First-principles data

Task: estimate the HSE06 hybrid DFT result for defect complex V_O + 2 H near the heterointerface of a monoclinic HfO2(001) film on amorphous SiO2 (a-SiO2 side of interface 1, d = 2.0 Å) (remark: one site in one model; the passivant doesn't stay bonded at the defect; not checked against measurements).
Answer: binding energy (positive if bound) relative to 2 separate atoms of interstitial H 3.2 Å into the amorphous SiO2 (Fermi level at the VBM of monoclinic HfO2) -2.34 eV